First-principles data

We ran PET-OMAD-S+D3(BJ) (machine-learned potential) on the (010) surface plane of monoclinic Rb5H3Cl2 (space group C2/m) (film 8.7 angstroms in thickness) (remark: doubtful: the cells may differ in a second way, such as a distortion that only some of them made, so their differences needn't come from the stated change) and found that its γ_surf is 0.4 J/m2.
We ran GGA-PBEsol on Ga_Al (next to 9 Al and 3 Mo) in rhombohedral MoAl5 (space group R-3c) (on 1 of 40 sublattice sites) and found that its average DOS within approximately ±0.4 eV of the Fermi level is 0.259 states/eV per atom.